With r2SCAN+U, we obtain for rhombohedral Sr3VB3O9 [R-3, #148] a distance to the convex hull of 0.0 meV per atom and a ρ of 4.32 g/cm^3.

With DFT-r2SCAN, we obtain for La4VOSe6 [P63mc] a formation energy of -2.36 eV/atom.